Computed values

Me-amd adsorbed on Ru(0001), Me-amd: N,N'-dimethylacetamidinate / rev-vdW-DF2 / nearest-neighbour N_ads–Ru_surf distance: 2.08 Å / longest C-N bond length in the adsorbate: 1.47 Å / r(C–C) within the adsorbate: 1.50 Å